DFT results

Task: estimate the r2SCAN meta-GGA result for AlFeMn in P4/nmm.
Answer: E(lowest collinear) − E(spin spiral) 0.0 meV per magnetic atom, fractional lowering of the spin-twist energy by competing exchange 15 %, canting angle from collinear alignment of the spin spiral's closest spins that rotate relative to each other 0.00 degrees and spin-spiral twist rate q 0 ° per nm